According to r²SCAN, Bi substituting for In in bixbyite indium oxide (space group Ia-3, No. 206) (charge q = +2, host site In (CN 6, d(In–O) = 2.18 Å)) (remark: such values missed their lab check) has an initial-state O 1s binding-energy shift from the perfect crystal (mean over 6 atoms 2.1 Å from the defect's centre) of 1.53 eV.